First-principles data

Calculations on v(O)^× (site 2 of 5) in K2TaNbO6 [Pm] (30-atom supercell, referenced to the pure elements) with DFT-PBEsol yield an E_form of 5.43 eV.